With r²SCAN, we obtain for BiCuO2 (P2_1/m) a calculated density of 7.83 g cm⁻³, a formation energy ΔEcp relative to the most competing phases of 49 meV per atom and a cohesive energy Ec of 3.93 eV per atom. With r²SCAN+rVV10, we obtain for D03 TaW3(111) surface a surface energy σ of 4.19 J m-2. With r²SCAN, we obtain for Co3Ni4ZnGa4 (P-3m1) (remark: the magnetic order is undecided) a net magnetization of 0.00 μB/atom. Calculations on ZrTiTe2 (P-6m2) with r²SCAN+rVV10 yield a calculated density of 7.27 g cm⁻³, a formation energy ΔEcp relative to the most competing phases of 48 meV per atom, a cohesive energy Ec of 4.88 eV per atom and a total density of states (TDOS) at EF of 0.17 per eV per atom. With r²SCAN, with faces that a learned potential relaxed and DFT didn't, we obtain for Bi2Si4O11 (P4_2/m) an energy of formation of a 5 nm nanocrystal based on surface slabs optimised with an ML potential instead of DFT of -2.382 eV per atom. Calculations on Ni4Ga3Si (R3) (slab: large) with r²SCAN yield a CH3 adsorption energy (r2SCAN) of 0.47 eV. With r²SCAN, we obtain for SrSc3Os2Ge (P4/nmm) a surface energy for the energetically favored orientation and termination of 0.44 J m-2 and a work function of the most stable termination of the lowest-energy surface of 1.85 eV. Calculations on tin(IV) oxide (SnO2) (P321) with r²SCAN yield a shear elastic modulus of 93 GPa and a Young's modulus E of 242 GPa. As measured, SnO2 (P42/mnm) has a shear modulus of 101.7 GPa and a Young's modulus of 236 GPa (298 K). Calculations on Sr11PdTa8O32 (P2) with HSE yield a calculated Eg of 3.32 eV. With r²SCAN, we obtain for La6Rh5 (P-31m) a bulk modulus K of 69 GPa. Calculations on BaZr2Ir3PtAl2 (P4/nmm) with r²SCAN yield a net magnetization of 0.00 μB/atom. With GGA-PBEsol, we obtain for Ir2Zn2B (P4/mbm) a shear elastic modulus of 74 GPa and a Young's modulus E of 200 GPa.